According to r2SCAN molecular dynamics, the Al PKA in aluminium arsenide (space group F-43m) (one simulation of a primary knock-on atom with 4 bonds to arsenic, 0 K cell of 144 atoms, launched with 24.8 eV roughly 3° off [100] and 53° from head-on toward a bonded neighbor, launch line passing 1.8 Å from the arsenic atom 4.3 Å ahead) has a potential energy increase ΔU with respect to the ideal lattice after 36.62 fs of 15.15 eV, a potential energy increase ΔU with respect to the ideal lattice after 53.39 fs of 11.48 eV, a potential energy increase ΔU with respect to the ideal lattice after 81 fs of 15.87 eV, a potential energy increase ΔU with respect to the ideal lattice after 123.14 fs of 17.37 eV, a potential energy increase ΔU with respect to the ideal lattice after 180.36 fs of 14.11 eV and a potential energy increase ΔU with respect to the ideal lattice after 272.59 fs of 11.59 eV.
According to r2SCAN molecular dynamics, a recoiling N atom in GaN (space group P63mc) (wurtzite structure, bonded to 4 Ga, 192-atom cell at 0 K, kicked along [0.11 0.08 -0.19 -1], 10° from pointing at a bonded neighbour, on a line that passes 0.3 Å from the Ga atom 1.9 Å ahead, one trajectory after a recoil of 32.6 eV) has a potential energy increase ΔU with respect to the ideal lattice after 2.66 fs of 5.88 eV, a potential energy increase ΔU with respect to the ideal lattice after 3.74 fs of 14.36 eV, a potential energy increase ΔU with respect to the ideal lattice after 5.52 fs of 26.21 eV, a potential energy increase ΔU with respect to the ideal lattice after 7.79 fs of 10.85 eV, a potential energy increase ΔU with respect to the ideal lattice after 11.63 fs of 3.99 eV and a potential energy increase ΔU with respect to the ideal lattice after 17.06 fs of 10.26 eV.